1. H-decorated bcc Mo Σ11(332)[1-10] symmetric tilt GB, boundary loaded with 1.07 solute atoms per nm²: PBEsol (remark: the same calculation in r2SCAN missed its lab check) segregation energy from its most stable site in bulk Mo (negative if bound) (most stable site) -0.85 eV